First-principles data

Task: estimate the r2SCAN+rVV10 result for the reaction O-H* + Ti(NMe2)4 → O-Ti(NMe2)3* + HNMe2 (Ti(NMe2)4 = tetrakis(dimethylamido)titanium) on model ruthenium native oxide, disordered RuO2 on Ru(0001), OH density 3.8 per nm² (1.57 nm² cell) (remark: a structure isn't fully relaxed; one patch of a glass that a learned potential made).
Answer: Bader atomic charge of the H atom taking part in the reaction, at the transition state 0.59 e, Bader atomic charge of the Ti atom taking part in the reaction, at the transition state 2.06 e and Bader atomic charge of the N atom taking part in the reaction, at the transition state -1.15 e

Task: estimate the transition-state theory on optB88-vdW//r2SCAN+rVV10 result for the reaction Ru(EtCp)2 → C14H17Ru* + H* (by C-H scission, on the surface's metal atoms; Ru(EtCp)2 = bis(ethylcyclopentadienyl)ruthenium) at a full inhibitor layer of benzaldehyde (bound by benzaldehyde → benzaldehyde*; 2.2 per nm²), less one molecule per cell, on TiN(100) (clean surface) (1.78 nm² cell, gas at 10 Pa) (remark: not checked against measurements; a higher saddle may lie on the way; no saddle was found; the products lie above the transition state; with estimated vibrations).
Answer: log10 of the reactive uptake coefficient at 250 °C 0.0

Q: What does r2SCAN+rVV10 give for HfCl4 adsorbed on a full inhibitor layer of aniline (bound by aniline → C6H6N* + H*; 3.6 per nm²) on adsorbate-free (111) surface of CoSi2 whose outermost trilayer is Si-Co-Si (1.10 nm² cell) (remark: not checked against measurements)?
A: The molecular adsorption energy (negative if bound) is -0.70 eV.

Q: What does transition-state theory on optB88-vdW//r2SCAN+rVV10 give for the reaction C5H9O2* → C4H9* + CO2 at a full inhibitor layer of pivalic acid (bound by tBuCOOH → C5H9O2* + ½ H2; 3.4 per nm²) on pristine Cu(111) (1.48 nm² cell) (remark: r2SCAN+rVV10 missed its lab check on layers' densities and losses; with estimated vibrations)?
A: The activation energy of the forward reaction from the local Arrhenius slope at 250 °C is 2.76 eV and the log10 k_fwd (k_fwd in s⁻¹) at 250 °C is -13.5.

Q: What does transition-state theory on r2SCAN+rVV10 give for MoO2Cl2 adsorbed on a full inhibitor layer of butanethiol (bound by BuSH → C4H9S* + H*; 4.4 per nm²), less one molecule per cell, on adsorbate-free (010) face of NiSi (Miller indices referred to the Pnma cell with b shortest) (1.13 nm² cell) (remark: not checked against measurements; it binds more strongly between the inhibitors; the reference layer relaxed to a lower form; the slab has a lower form; with estimated vibrations)?
A: The activation energy of non-dissociative desorption at 400 °C (Arrhenius) is 0.54 eV, the log10 A (s⁻¹), molecular desorption, 400 °C is 16.4, the lg(k_des/s⁻¹), molecular desorption, T = 250 °C is 11.2, the lg(k_des/s⁻¹), molecular desorption, T = 400 °C is 12.4 and the lg(k_des/s⁻¹), molecular desorption, T = 550 °C is 13.1.

Q: What does transition-state theory on ωB97M-V//r2SCAN+rVV10 give for the reaction O-H* + Ru(tmm)(CO)3 → O-Ru(CO)3(tmm·H)* (Ru(tmm)(CO)3 = tricarbonyl(trimethylenemethane)ruthenium) at a full inhibitor layer of benzoic acid (bound by PhCOOH + OH* → C7H5O2* + H2O; 3.4 per nm²), less one molecule per cell, on amorphous SiO2 with 4.1 OH per nm² (1.45 nm² cell, gas at 10 Pa) (remark: not checked against measurements; one patch of a glass that a learned potential made; the product can fall back, so it assumes a further step that takes 1 s; the slab has a lower form; with estimated vibrations)?
A: The log10 of the net turnover frequency in s⁻¹ at 150 °C, neglecting competing reactions is -18.4, the log10 of the net turnover frequency in s⁻¹ at 250 °C, neglecting competing reactions is -17.6 and the log10 of the net turnover frequency in s⁻¹ at 350 °C, neglecting competing reactions is -17.1.

Task: estimate the r2SCAN+rVV10 result for bis(ethylcyclopentadienyl)ruthenium adsorbed on a full inhibitor layer of (dimethylamino)trimethylsilane (bound by SiMe3(NMe2) → SiC3H9* + C2H6N*; 1.2 per nm²), less one molecule per cell, on W(110), with half a layer of O in threefold hollows (2×1) (1.70 nm² cell) (remark: not checked against measurements).
Answer: molecular adsorption energy (negative if bound) -1.16 eV

Q: What does ωB97M-V//r2SCAN+rVV10 give for the reaction BuSH → SBu* + H* (by S-H scission; BuSH = butanethiol) on hydroxylated monoclinic HfO2(-111), with 2.3 terminal OH and 2.3 bridging OH per nm² (1.31 nm² cell) (remark: not checked against measurements)?
A: The energy of the adsorbed products relative to the separated reactants is -1.19 eV.

Q: What does HSE06-D3(BJ)//r2SCAN+rVV10 give for the reaction RuCp2 → Ru(C5H5)* + C5H5* (RuCp2 = bis(cyclopentadienyl)ruthenium) on OH-terminated wurtzite ZnO(0001) with a bridging hydroxyl density of 5.6 nm⁻² (1.08 nm² cell) (remark: r2SCAN+rVV10 missed its lab check on barriers; from a constrained structure, not a true saddle; the polar slab has an unscreened field)?
A: The energy barrier with respect to the adsorbed state is 1.45 eV and the ETS − E(separated reactants) is 0.61 eV.

Q: What does transition-state theory on HSE06-D3(BJ)//r2SCAN+rVV10 give for the reaction O-H* + InMe3 → O-InMe2* + CH4 (InMe3 = trimethylindium) at a full inhibitor layer of aniline (bound by aniline + OH* → C6H6N* + H2O; 4.5 per nm²), less one molecule per cell, on non-crystalline Al2O3 with 7.2 surface OH groups per square nanometer (1.11 nm² cell, gas at 10 Pa) (remark: not checked against measurements; one patch of a glass that a learned potential made; the slab has a lower form; with estimated vibrations)?
A: The log10 of the net turnover frequency in s⁻¹ at 150 °C, neglecting competing reactions is -6.1, the log10 of the net turnover frequency in s⁻¹ at 250 °C, neglecting competing reactions is -5.6 and the log10 of the net turnover frequency in s⁻¹ at 350 °C, neglecting competing reactions is -5.2.

Task: estimate the transition-state theory on rev-vdW-DF2//r2SCAN+rVV10 result for the reaction [C2H5O]* + MoO2Cl2 → Cl* + [C2H5O]MoO2Cl at a full inhibitor layer of ethanol (bound by EtOH + OH* → C2H5O* + H2O; 3.4 per nm²) on amorphous MoO3 with 4.1 OH/nm² (model of the native oxide on Mo) (1.46 nm² cell, gas at 10 Pa) (remark: not checked against measurements; a structure isn't fully relaxed; from a constrained structure, not a true saddle; one patch of a glass that a learned potential made; with estimated vibrations).
Answer: Arrhenius activation energy of the surface reaction starting from the adsorbed state at 400 °C 0.47 eV, lg(k/s⁻¹) for the reaction starting from the adsorbed state, 400 °C 9.7, base-10 logarithm of the reverse rate coefficient in s⁻¹ at 400 °C 10.7 and log10 of the reactive uptake coefficient at 400 °C -3.8

Task: estimate the transition-state theory on r2SCAN+rVV10 result for the reaction MoOCl3* + H2 → MoHOCl2* + HCl on AlN(0001), with NH2 on three in four of the top Al atoms and NH3 on the rest, carrying the product of N-H* + MoOCl4 → N-MoOCl3* + HCl (1.00 nm² cell, gas at 10 Pa) (remark: not checked against measurements; the polar slab has an unscreened field; the precursor's own reaction is doubtful).
Answer: log10 of the net turnover frequency in s⁻¹ at 150 °C, neglecting competing reactions -7.9, log10 of the net turnover frequency in s⁻¹ at 250 °C, neglecting competing reactions -5.8, log10 of the net turnover frequency in s⁻¹ at 350 °C, neglecting competing reactions -4.4 and log10 of the net turnover frequency in s⁻¹ at 450 °C, neglecting competing reactions -3.4

Q: What does r2SCAN+rVV10 give for the reaction N-H* + HfCp(NMe2)3 → N-Hf(C5H5)(NMe2)2* + HNMe2 (HfCp(NMe2)3 = (cyclopentadienyl)tris(dimethylamido)hafnium) on β-Si3N4(0001) with 6.0 Si-H and 6.0 NH per nm² (1.50 nm² cell) (remark: not checked against measurements; the gaseous product is hardly bound there)?
A: The energy of the adsorbed products relative to the separated reactants is 0.48 eV.

Q: What does rev-vdW-DF2//r2SCAN+rVV10 give for the reaction Ru(C6H6)(chd·H)* + H2 → RuH(C6H6)(chd·H)* + H* (with that H on an atom that held the fragment) on amorphous TiO2 surface with an OH density of 4.1 nm⁻² and chemisorbed O-Ru(C6H6)(chd·H)* formed when Ru(C6H6)(chd) reacts at O-H* with H transferred to the chd ligand (1.46 nm² cell) (remark: not checked against measurements; a product has no bond to the surface, and might desorb; one patch of a glass that a learned potential made; other bonds change too)?
A: The energy of the adsorbed products relative to the separated reactants is 0.06 eV.

Task: estimate the transition-state theory on optB88-vdW//r2SCAN+rVV10 result for the reaction O-[C3H9Si]* + Hf(NMe2)4 → O-Hf(NMe2)3* + [C3H9Si]NMe2 (Hf(NMe2)4 = tetrakis(dimethylamido)hafnium) at a full inhibitor layer of (dimethylamino)trimethylsilane (bound by SiMe3(NMe2) + H* → SiC3H9* + C2H7N; 3.3 per nm²), less one molecule per cell, on Si0.5Ge0.5(100):OH,H with OH on Si and H on Ge in each dimer, alternating sides along the row (1.22 nm² cell, gas at 10 Pa) (remark: not checked against measurements; from a constrained structure, not a true saddle; one random arrangement of the alloy; with estimated vibrations).
Answer: log10 of the net turnover frequency in s⁻¹ at 150 °C, neglecting competing reactions -24.4, log10 of the net turnover frequency in s⁻¹ at 250 °C, neglecting competing reactions -21.0 and log10 of the net turnover frequency in s⁻¹ at 350 °C, neglecting competing reactions -18.6

Task: estimate the transition-state theory on optB88-vdW//r2SCAN+rVV10 result for the reaction Ru(CO)3(dmbd·H)* + H2 → Ru(CO)2(dmbd·H)(H2)* + CO on amorphous WO3 with 4.1 OH per nm² (a model of tungsten's native oxide), carrying the product of O-H* + Ru(dmbd)(CO)3 → O-Ru(CO)3(dmbd·H)* (1.46 nm² cell, gas at 10 Pa) (remark: not checked against measurements; one patch of a glass that a learned potential made; with estimated vibrations).
Answer: Ea,des of the gaseous product at 250 °C (Arrhenius) 0.24 eV and log10 of the first-order rate constant for desorption of the gaseous product in s⁻¹ at 250 °C 11.0